Computed values

According to r2SCAN+DMFT at 600 K with a fixed double counting, Mn$_3$Co$_4$Ge (I4/mmm, No. 139) (double counting: fixed, kelvin: 600) has a magnetic-ion character at the poorer band edge in DMFT, set to 0 if gapless or if a wide band determines the gap of 0.00 %.